Calculated properties

When AgGeIO6 in P-31c is calculated with r²SCAN, the Ag 4d electron count per atom (filled states) is 9.9, the occupied Ag 4d band center relative to the valence band maximum is -1.06 eV, the Ge 4s electron count per atom (filled states) is 0.6, the occupied Ge 4s band center relative to the valence band maximum is -9.33 eV, the Ge 4p electron count per atom (filled states) is 0.9 and the occupied Ge 4p band center relative to the valence band maximum is -6.12 eV. When LaCoN3 in Cmmm is calculated with r²SCAN, the N 2p electron count per atom (filled states) is 3.6 and the centre of gravity of the occupied N 2p states with respect to the Fermi energy is -4.94 eV. We ran r²SCAN on La3Pt2Sn4 in C2/m and found that its La 5d electron count per atom (filled states) is 2.1, its centre of gravity of the occupied La 5d states with respect to the Fermi energy is -2.33 eV, its La 4f electron count per atom (filled states) is 0.2, its centre of gravity of the occupied La 4f states with respect to the Fermi energy is -1.75 eV, its Pt 5d electron count per atom (filled states) is 9.0 and its centre of gravity of the occupied Pt 5d states with respect to the Fermi energy is -3.33 eV. When C19H14FNO2 in P-1 is calculated with r²SCAN+rVV10, the C 2p electron count per atom (filled states) is 2.8, the occupied C 2p band center relative to the valence band maximum is -5.07 eV, the H 1s electron count per atom (filled states) is 0.7, the occupied H 1s band center relative to the valence band maximum is -5.98 eV, the O 2p electron count per atom (filled states) is 4.6 and the occupied O 2p band center relative to the valence band maximum is -3.65 eV. When LaFeSi2 in Pnma is calculated with r²SCAN, the La 5d electron count per atom (filled states) is 2.4, the centre of gravity of the occupied La 5d states with respect to the Fermi energy is -2.63 eV, the La 4f electron count per atom (filled states) is 0.2, the centre of gravity of the occupied La 4f states with respect to the Fermi energy is -1.79 eV, the Fe 3d electron count per atom (filled states) is 6.8 and the centre of gravity of the occupied Fe 3d states with respect to the Fermi energy is -2.37 eV. We ran r²SCAN on Zr4GeP in P4/mcc and found that its P 3p electron count per atom (filled states) is 3.6 and its centre of gravity of the occupied P 3p states with respect to the Fermi energy is -4.40 eV. When Ti4Mo2Au3C3 in C2/c is calculated with r²SCAN, the Ti 3d electron count per atom (filled states) is 2.8, the centre of gravity of the occupied Ti 3d states with respect to the Fermi energy is -2.62 eV, the Mo 4d electron count per atom (filled states) is 5.1, the centre of gravity of the occupied Mo 4d states with respect to the Fermi energy is -3.26 eV, the Au 5d electron count per atom (filled states) is 9.6 and the centre of gravity of the occupied Au 5d states with respect to the Fermi energy is -4.80 eV. When C18H26N4O12Zn in P-1 is calculated with r²SCAN+rVV10, the C 2p electron count per atom (filled states) is 2.6, the occupied C 2p band center relative to the valence band maximum is -5.37 eV, the O 2p electron count per atom (filled states) is 4.8 and the occupied O 2p band center relative to the valence band maximum is -3.25 eV.